First-principles data

Formula, Symmetry, Case, Theory, Remark, Result
Li12Cu3Se2Br13, Cm, far pair, DFT-PBEsol, "doubtful: the moment doesn't fit the electron count, so bands are partly filled on this k-mesh", M_tot per cell 0.840 μB; maximum local spin moment 0.393 μB
RbP2H3O6, P-1, "Se atom occupying a P lattice site (SeP) (site 2 of 2), substituted fraction x = 1/4", DFT (r2SCAN), -, M_tot per cell 1 μB; maximum local spin moment 0.223 μB
BaLa2ZnS5, I4/mcm, "Ce substituting for La, 1 in 8", vdW-DF2, -, M_tot per cell 1 μB; maximum local spin moment 0.922 μB
NiRh3, I4/mmm, "neutral Rh monovacancy (VRh) (site 1 of 2), 32-atom simulation cell", DFT (r2SCAN), doubtful, M_tot per cell 15.72 μB